Simulation summary

amorphous mixed oxide of indium, gallium and zinc in the atomic proportions 1:3:6, O atom (bonded to 1 In and 3 Zn at 1.93 to 2.14 Å), defect-free, quenched sample 3
functional: LAK on r2SCAN geometries
remark: such values missed their lab check; a learned potential made the glass
C_Q (e²qQ/h) of ¹⁷O: -1.92 MHz

a-InGaZnO$_4$, O atom (bonded to 1 In, 1 Ga and 1 Zn; to 1 In, 1 Ga and 2 Zn without the defect; 3.82 Å from the defect) at interstitial H (charge +1; as a hydroxyl; nearest metals Zn at 2.3 Å, Zn at 2.5 Å, In at 2.5 Å, In at 2.6 Å and In at 2.8 Å)
functional: r²SCAN
remark: such values missed their lab check; a learned potential made the glass
C_Q (e²qQ/h) of ¹⁷O: 4.58 MHz
quadrupolar asymmetry parameter η$_Q$: 0.72

amorphous indium gallium oxide with an atomic In:Ga ratio of 3:1, O atom (bonded to 3 In and 1 Ga; 2.73 Å from the defect) at an O vacancy (charge +2; the missing O was bonded to 2 In and 2 Ga; nearest metals In at 2.2 Å, Ga at 2.4 Å, In at 2.5 Å, Ga at 2.6 Å and Ga at 3.4 Å)
functional: LAK on r2SCAN geometries
remark: such values missed their lab check; a learned potential made the glass; includes a lasting rearrangement of the glass
C_Q (e²qQ/h) of ¹⁷O: 2.17 MHz

amorphous mixed oxide of indium, gallium and zinc in the atomic proportions 1:2:1, O atom (bonded to 1 Ga and 3 Zn; 3.62 Å from the defect) at an O vacancy holding one H (charge +1; as H on metal; the missing O was bonded to 1 In, 1 Ga and 1 Zn; nearest metals Ga at 1.8 Å, In at 2.1 Å, Zn at 2.5 Å, Ga at 2.8 Å and Zn at 3.4 Å)
functional: LAK on r2SCAN geometries
remark: such values missed their lab check; a learned potential made the glass
C_Q (e²qQ/h) of ¹⁷O: -3.53 MHz

amorphous mixed oxide of indium, gallium and zinc in the atomic proportions 5:1:3, O atom (bonded to 3 In at 2.11 to 2.19 Å), defect-free, quenched sample 3
functional: r²SCAN
remark: such values missed their lab check; a learned potential made the glass; the sign means little, as η is near 1
C_Q (e²qQ/h) of ¹⁷O: -3.12 MHz
quadrupolar asymmetry parameter η$_Q$: 0.98

amorphous mixed oxide of indium, gallium and zinc in the atomic proportions 5:1:6, O atom (bonded to 3 Zn at 1.87 to 1.93 Å), defect-free, quenched sample 3
functional: HSE06 on r2SCAN geometries
remark: such values missed their lab check; a learned potential made the glass
C_Q (e²qQ/h) of ¹⁷O: -2.65 MHz

amorphous gallium zinc oxide with an atomic Ga:Zn ratio of 2:1, O atom (bonded to 2 Ga and 2 Zn at 1.89 to 2.15 Å), defect-free, quenched sample 2
functional: LAK on r2SCAN geometries
remark: such values missed their lab check; a learned potential made the glass
C_Q (e²qQ/h) of ¹⁷O: -2.96 MHz

amorphous mixed oxide of indium, gallium and zinc in the atomic proportions 3:2:1, O atom (bonded to 2 In, 1 Ga and 1 Zn at 2.02 to 2.18 Å), defect-free, quenched sample 2
functional: HSE06 on r2SCAN geometries
remark: such values missed their lab check; a learned potential made the glass
C_Q (e²qQ/h) of ¹⁷O: -3.14 MHz

amorphous mixed oxide of indium, gallium and zinc in the atomic proportions 3:1:2, O atom (neighbours Zn at 1.93 Å (which has 4 O), Zn at 2.11 Å (4 O), In at 2.18 Å (5 O), In at 2.33 Å (5 O); 2.49 Å from the defect) at an O vacancy (charge +2; the missing O was bonded to 1 In and 3 Zn; nearest metals Zn at 2.2 Å, In at 2.3 Å, Zn at 2.5 Å, Zn at 2.5 Å and Zn at 3.4 Å)
functional: r²SCAN
remark: such values missed their lab check; a learned potential made the glass
C_Q (e²qQ/h) of ¹⁷O: 2.43 MHz
quadrupolar asymmetry parameter η$_Q$: 0.71

amorphous indium gallium oxide with an atomic In:Ga ratio of 1:1, O atom (bonded to 1 In and 2 Ga; 2.76 Å from the defect) at interstitial H (charge -1; as H on metal; nearest metals Ga at 1.5 Å, In at 1.9 Å, In at 3.1 Å, Ga at 3.2 Å and Ga at 3.2 Å)
functional: LAK on r2SCAN geometries
remark: such values missed their lab check; a learned potential made the glass; usually not the lowest form at this charge
C_Q (e²qQ/h) of ¹⁷O: 4.44 MHz

amorphous In-Ga-Zn oxide (In:Ga:Zn = 2:1:3), O atom (of a hydroxyl; neighbours In at 2.17 Å (which has 6 O), In at 2.28 Å (6 O), In at 2.46 Å (4 O); H at 1.051 Å; 1.05 Å from the defect) at interstitial H (charge -1; as a hydroxyl; nearest metals Zn at 2.4 Å, Zn at 2.5 Å, In at 2.6 Å, In at 2.6 Å and In at 2.7 Å)
functional: r²SCAN
remark: such values missed their lab check; a learned potential made the glass; metals trap two of the electrons, and in HSE06 such forms are almost never as stable as charge +1; includes a lasting rearrangement of the glass; the sign means little, as η is near 1
C_Q (e²qQ/h) of ¹⁷O: 2.26 MHz
quadrupolar asymmetry parameter η$_Q$: 0.83

amorphous In-Ga-Zn oxide (In:Ga:Zn = 3:1:1), O atom (bonded to 2 In and 2 Zn; 2.62 Å from the defect) at interstitial H (charge +1; as a hydroxyl; nearest metals In at 2.6 Å, Zn at 2.7 Å, In at 2.7 Å, Ga at 2.7 Å and In at 2.8 Å)
functional: r²SCAN
remark: such values missed their lab check; a learned potential made the glass; the sign means little, as η is near 1
C_Q (e²qQ/h) of ¹⁷O: 2.98 MHz
quadrupolar asymmetry parameter η$_Q$: 0.90

amorphous In-Ga-Zn oxide (In:Ga:Zn = 1:4:1), O atom (bonded to 2 In and 1 Ga at 1.93 to 2.27 Å), defect-free, quenched sample 2
functional: LAK on r2SCAN geometries
remark: such values missed their lab check; a learned potential made the glass
C_Q (e²qQ/h) of ¹⁷O: 4.35 MHz

amorphous mixed oxide of indium, gallium and zinc in the atomic proportions 2:1:1, O atom (bonded to 2 In and 1 Ga; 3.90 Å from the defect) at interstitial H (charge -1; as a hydroxyl; nearest metals Ga at 2.4 Å, In at 2.7 Å, In at 2.7 Å, In at 2.8 Å and In at 2.8 Å)
functional: HSE06 on r2SCAN geometries
remark: such values missed their lab check; a learned potential made the glass; metals trap two of the electrons, and in HSE06 such forms are almost never as stable as charge +1
C_Q (e²qQ/h) of ¹⁷O: 4.63 MHz

amorphous Ga-Zn oxide (Ga:Zn = 1:1), O atom (bonded to 1 Ga and 3 Zn at 1.90 to 2.22 Å), defect-free, quenched sample 1
functional: r²SCAN
remark: such values missed their lab check; a learned potential made the glass
C_Q (e²qQ/h) of ¹⁷O: -3.35 MHz
quadrupolar asymmetry parameter η$_Q$: 0.34

amorphous gallium zinc oxide with an atomic Ga:Zn ratio of 1:2, O atom (neighbours Zn at 1.92 Å (which has 4 O), Zn at 1.99 Å (3 O), Zn at 1.99 Å (5 O), Zn at 2.04 Å (4 O); 2.59 Å from the defect) at interstitial H (charge -1; as H on metal; nearest metals Zn at 1.7 Å, Zn at 1.7 Å, Zn at 2.6 Å, Ga at 2.6 Å and Zn at 3.4 Å)
functional: HSE06 on r2SCAN geometries
remark: such values missed their lab check; a learned potential made the glass; usually not the lowest form at this charge
C_Q (e²qQ/h) of ¹⁷O: 3.03 MHz
quadrupolar asymmetry parameter η$_Q$: 0.40

amorphous In-Zn oxide (In:Zn = 2:1), O atom (bonded to 3 In and 1 Zn; to 2 In and 1 Zn without the defect; 3.57 Å from the defect) at interstitial H (charge -1; as a hydroxyl; nearest metals In at 2.6 Å, Zn at 2.7 Å, In at 2.7 Å, In at 2.7 Å and Zn at 2.8 Å)
functional: LAK on r2SCAN geometries
remark: such values missed their lab check; a learned potential made the glass; it may ionize in a larger cell; metals trap two of the electrons, and in HSE06 such forms are almost never as stable as charge +1
C_Q (e²qQ/h) of ¹⁷O: -1.93 MHz

amorphous mixed oxide of indium, gallium and zinc in the atomic proportions 4:2:3, O atom (bonded to 3 Ga at 1.84 to 1.94 Å), defect-free, quenched sample 4
functional: r2SCAN with semicore states
remark: such values missed their lab check; a learned potential made the glass
C_Q (e²qQ/h) of ¹⁷O: 4.44 MHz

a-In$_2$O$_3$, O atom (bonded to 4 In at 2.18 to 2.33 Å) (the lower in coupling of 2 such), defect-free, quenched sample 1
functional: HSE06 on r2SCAN geometries
remark: such values missed their lab check; a learned potential made the glass; the sign means little, as η is near 1
C_Q (e²qQ/h) of ¹⁷O: -2.88 MHz

amorphous mixed oxide of indium, gallium and zinc in the atomic proportions 2:2:1, O atom (bonded to 2 In and 1 Ga; 3.18 Å from the defect) at interstitial H (charge +1; as a hydroxyl; nearest metals Zn at 2.4 Å, Zn at 2.4 Å, In at 2.7 Å, In at 3.4 Å and Ga at 3.5 Å)
functional: r²SCAN
remark: such values missed their lab check; a learned potential made the glass
C_Q (e²qQ/h) of ¹⁷O: 4.47 MHz
quadrupolar asymmetry parameter η$_Q$: 0.06

amorphous indium zinc oxide with an atomic In:Zn ratio of 1:1, O atom (of a hydroxyl; neighbours In at 2.15 Å (which has 6 O), In at 2.18 Å (6 O), In at 2.54 Å (6 O); H at 0.993 Å; 0.99 Å from the defect) at interstitial H (charge +1; as a hydroxyl; nearest metals In at 2.6 Å, Zn at 2.6 Å, In at 2.7 Å, In at 2.9 Å and In at 3.0 Å)
functional: HSE06 on r2SCAN geometries
remark: such values missed their lab check; a learned potential made the glass; includes a lasting rearrangement of the glass
C_Q (e²qQ/h) of ¹⁷O: -4.75 MHz
quadrupolar asymmetry parameter η$_Q$: 0.69

amorphous mixed oxide of indium, gallium and zinc in the atomic proportions 10:1:1, O atom (bonded to 3 In and 1 Zn; 3.48 Å from the defect) at interstitial H (charge -1; as a hydroxyl; nearest metals In at 2.6 Å, In at 2.6 Å, In at 2.6 Å, In at 2.7 Å and In at 3.4 Å)
functional: r²SCAN
remark: such values missed their lab check; a learned potential made the glass; it may ionize in a larger cell; metals trap two of the electrons, and in HSE06 such forms are almost never as stable as charge +1
C_Q (e²qQ/h) of ¹⁷O: 1.85 MHz
quadrupolar asymmetry parameter η$_Q$: 0.44

amorphous mixed oxide of indium, gallium and zinc in the atomic proportions 1:3:2, O atom (neighbours Ga at 1.86 Å (which has 4 O), Zn at 1.97 Å (4 O), In at 2.14 Å (5 O); 2.59 Å from the defect) at an O vacancy holding two H (charge 0; as two H on metals; the missing O was bonded to 1 In, 1 Ga and 2 Zn; nearest metals Zn at 1.7 Å, Ga at 1.9 Å, Zn at 2.3 Å, In at 2.4 Å and Zn at 3.5 Å)
functional: HSE06 on r2SCAN geometries
remark: such values missed their lab check; a learned potential made the glass
C_Q (e²qQ/h) of ¹⁷O: 5.61 MHz
quadrupolar asymmetry parameter η$_Q$: 0.74

amorphous mixed oxide of indium, gallium and zinc in the atomic proportions 2:3:1, O atom (bonded to 3 Ga at 1.84 to 1.89 Å), defect-free, quenched sample 1
functional: LAK on r2SCAN geometries
remark: such values missed their lab check; a learned potential made the glass
C_Q (e²qQ/h) of ¹⁷O: 5.04 MHz